First-principles data

[hybrid DFT (HSE06)] (001)Si/SiO2 structure (model no. 2), O atom (bonded to 2 Si at 1.61 to 1.63 Å with an angle of 140°; 1.9 Å from the defect's centre; 0.3 Å into the amorphous SiO2 from the interface) at an O vacancy with added H (charge +1; 1.3 Å into the Si from the interface) in a stack (remark: one small model of the interface): q_IAO(O) in the ground state = -0.89 e